First-principles data

crystal & space group & system & functional & mean outward relaxation of the nearest neighbours around the defect [Å] & largest displacement of a host atom [Å] \\
\hline
Ca2MnWN4 & No. 31 & point defect Ca_Mn^{×}, 32-atom cell & HSE06 hybrid DFT & 0.180 & 0.264 \\